Simulation summary

SnPbSe2 (P4/mmm) | r2SCAN+SOC (remark: doubtful: the cell and its end members may not have kept one structure) | energy of mixing from SnSe and PbSe in the Fm-3m structure 5.126 meV/atom